near-interfacial V_O defect containing 2 added F atoms, a-SiO2 on a-InGaZnO4, 1.2 Å from interface 2 on the amorphous InGaZnO4 side by r²SCAN (remark: one site in one model; includes a wider rearrangement of the stack; a lower structure may be missing; not checked against measurements) → dissociation energy into 2 separate interstitial F atoms 5.1 Å into amorphous InGaZnO4 (positive if bound), Fermi level at the valence band maximum of amorphous InGaZnO4 0.92 eV, Eb (positive = bound) vs. 2 isolated interstitial F atoms 5.1 Å into a-InGaZnO4, EF at midgap of a-InGaZnO4 2.98 eV